copper dialuminide [I4/mcm], C16-type structure, tensile axis [100], uniaxial stress state
functional: RPBE
true stress at 11.2% tensile strain: 10.2 GPa
true stress at 11.9% tensile strain: 10.1 GPa
true stress at 12.5% tensile strain: 9.48 GPa

tantalum trialuminide [I4/mmm], D022 structure, uniaxial tension along [001] at a constant hydrostatic tension of 2 GPa, all other stress components relaxed, stress and strain measured from the hydrostatic state
functional: GGA-PBEsol
remark: past the first instability in r2SCAN
true stress at 15% tensile strain: 25.9 GPa
true stress at 17.5% tensile strain: 27.6 GPa
true stress at 20% tensile strain: 28.7 GPa
true stress at 22.5% tensile strain: 29.3 GPa
true stress at 25% tensile strain: 29.3 GPa
true stress at 27.5% tensile strain: 29.0 GPa

zirconium nitride [Fm-3m], relaxed [111] tensile loading at a fixed hydrostatic pressure of 8 GPa, with the pressurized crystal as the stress and strain reference
functional: GGA-PBEsol
true stress at 15% tensile strain: 50.6 GPa
true stress at 17.5% tensile strain: 58.5 GPa
true stress at 20% tensile strain: 65.9 GPa

molybdenum [Im-3m], ordered alloy with calcium at a site fraction x = 1/16 on the molybdenum sublattice, Mo$_{15}$Ca (Pm-3m), neutral cell, [100] uniaxial tension with lateral and shear stresses relaxed
functional: GGA-PBEsol
true stress at 13.8% tensile strain: 24.7 GPa
true stress at 15% tensile strain: 24.1 GPa